Simulation summary

| formula | case | method | shortest N-Ir bond length between adsorbate and surface [angstrom] | largest Δd(C-N) on adsorption [angstrom] |
|---|---|---|---|---|
| HNMe2 adsorbed on bare Ir(111) | 0.98 intact molecules per nm² | r2SCAN+rVV10 | 2.18 | 0.026 |